crystal  space group  system  method  remark  result
bare Rh(111)  -  ordered monolayer of the sulfonic acid C18H38O3S (R-SO3H → RSO3* + ½ H2, R = octadecyl), 4.6 molecules per nm², 2 per cell  BEEF-vdW on rev-vdW-DF2 geometries  not checked against measurements  ΔE_rxn per molecule (vs uncoated surface + gas, negative if favourable) -1.67 eV; work function Φ of the uncoated substrate 5.36 eV
β-Si3N4  -  (Mg_Si + Si_N) complex, charge state +3, at the N site coordinated by 3 Si at 1.73–1.74 Å  DFT (r2SCAN)  the vacancy's electrons may be shared out unevenly  net Bader charge of one silicon atom located 2.1 Å from the centre of the defect 2.27 e; net Bader charge of one silicon atom located 2.2 Å from the centre of the defect 2.28 e; average partial charge from Bader analysis of 2 nitrogen atoms 2.4 Å away from the defect center -2.33 e; net Bader charge of one nitrogen atom located 2.5 Å from the centre of the defect -2.33 e; net Bader charge of one nitrogen atom located 2.6 Å from the centre of the defect -2.32 e; net Bader charge of one silicon atom located 2.6 Å from the centre of the defect 3.04 e
anatase TiO2  I41/amd  N on O's site, net spin 1 μB at charge +2 and 0 μB at charge +1, in a metastable form at charge +2  DFT (r2SCAN)  one charge is never the lowest (negative U); the host also self-traps holes; from an extrapolated curve; such barriers missed their lab check, and real ones can be far lower  classical hole trapping barrier from configuration-coordinate potential energy curves, defect charge +1 before capture 0.05 eV
HfZrO4  Pc  Ga on Hf's site next to Y on Zr's site, polar orthorhombic phase, Hf and Zr in alternate (001) planes, charge -1, spin 1/2, about C1 symmetry, nucleus: O with 1 Hf at 2.04 Å, 1 Ga at 2.06 Å and 1 Zr at 2.19 Å, 2.58 Å from the atom with the most spin  r2SCAN on HSE06 geometries  this charge is never the stable one  ¹⁷O CQ -1.98 MHz; Voronoi spin population of the atom 0.099 electrons
amorphous In-Zn oxide (In:Zn = 1:1)  -  O atom (bonded to 3 In and 1 Zn at 1.99 to 2.29 Å), defect-free, quenched sample 5  HSE06 on r2SCAN geometries  such values missed their lab check; a learned potential made the glass  NQCC C_Q for ¹⁷O 3.00 MHz
oxygen vacancy with added hydrogen near the interface between SiO2 and (001) silicon  -  1.1 Å into the a-SiO2 from interface 1  HISS  one site in one model; one charge is only metastable; the passivant doesn't stay bonded at the defect; the same calculation in HSE06 missed its lab check  thermodynamic transition level ε(+3/+1) relative to the Si valence band maximum -1.26 eV
In-Ga-Zn oxide (amorphous, 1:4:1 metal atomic ratio)  -  O atom (bonded to 2 Ga and 1 Zn; 2.70 Å from the defect) at an O vacancy (charge +2; the missing O was bonded to 1 Ga and 2 Zn; nearest metals Ga at 2.2 Å, Zn at 2.4 Å, Zn at 2.6 Å, Ga at 3.2 Å and Ga at 3.5 Å)  DFT (r2SCAN)  not checked against measurements; a learned potential made the glass; includes a lasting rearrangement of the glass; without the cell's charged background, about 0.2 eV higher per unit of positive charge; with the core hole its sign may differ  O 1s binding energy shift in the initial-state approximation, relative to the O mean in the pristine film 0.27 eV; initial-state chemical shift of the O 1s XPS binding energy from the same atom's defect-free value 0.42 eV
NbSi2  P6222  interstitial Ga  optB86b-vdW on r2SCAN geometries  not checked against measurements; it pushes an atom of Si off its site  Ga defect formation energy (reference: elemental bulk Ga) 3.47 eV
reaction Ru(CH2CHCH2)2(cod)* → Ru(CH2CHCH2)2* + cod* on Ru(0001) precovered with 7.5 CO per nm²  -  1.59 nm² cell, cod: 1,5-cyclooctadiene  rev-vdW-DF2  this method missed its lab check on clean surfaces' barriers; only an estimate, as no saddle converged  activation energy (Ea) relative to the adsorbed reactant state 2.47 eV; transition-state level on the energy profile, with the gas-phase reactant as zero 0.75 eV
Al3Ni2  P-3m1, #164  hafnium diffusion by exchange with a vacancy, starting from Hf_Ni + V_Ni, lowest-energy pair with Hf moved to the Al site  optB86b-vdW on r2SCAN geometries  the same calculation in r2SCAN missed its lab check; may not be converged with the cell's size; an upper bound  activation energy for diffusion with a frozen-in vacancy concentration 0.60 eV
Si  -  substitutional gold atom complexed with interstitial vanadium, spin magnetic moments of 2 and 3 μB in charge states 0 and -1, respectively  hybrid DFT (HSE06)  such values missed their lab check  emission FWHM at 0 K for electron capture in charge state 0 0.12 eV; photoluminescence linewidth at 0 K for recombination of a valence-band hole with the defect in charge state -1 0.06 eV
Ir  Fm-3m, #225  Rh randomly substituted for Ir, concentration of 25.0 per 100 host sites  DFT-PBEsol  -  typical nearest-neighbour Rh–Rh separation 2.70 Å; typical interatomic distance from rhodium to the closest iridium atom 2.69 Å; typical nearest-neighbour Ir–Ir separation 2.69 Å
a free-standing (001) film of 6 cation layers cut from α-PbO2-type (Pbcn) GeO2  -  indexed on a 4.3 × 5.3 × 4.8 Å cell, bare  r2SCAN+rVV10  not checked against measurements  mean cation–O bond length for 3-coordinate O at the surface 1.90 Å; mean Bader charge of 3-coordinate oxygen at the surface -1.27 e
monoclinic HfO2  -  (In_Hf + Li_i) complex, charge +1, spin 1/2, about C1 symmetry, nucleus: In with 7 O at 2.11 to 2.46 Å and 1 Li at 2.36 Å, part of the defect, 4.44 Å from the atom with the most spin  r2SCAN on HSE06 geometries  the isotropic part lacks core polarization  isotropic hyperfine coupling constant a_iso for ¹¹⁵In -130 MHz; b(¹¹⁵In) (A∥ = a + 2b) 5.74 MHz
Hf(NMe2)4 adsorbed on bare GaP(110)  -  coverage 0.80 per nm², intact  RPBE-D3//r2SCAN+rVV10  the same calculation in r2SCAN+rVV10 missed its lab check  E_ads (negative for stable adsorption) -1.88 eV
O-site Cl dopant in amorphous InGaZnO (In/Ga/Zn = 4/1/1)  -  O site, original bond lengths 2.02 Å (Zn) and 2.16, 2.16, 2.39 Å (In)  hybrid DFT (HSE06)  a learned potential made the glass; not checked against measurements; one site in one model  Fermi level, counted upwards from the conduction band minimum, at which the ion takes two electrons and parts into a neutral O vacancy and a distant ion (charge +1) 0.71 eV